Simulation summary

* SnZrS2Te2 (Cm): rev-vdW-DF2 ΔHf -0.77 eV/atom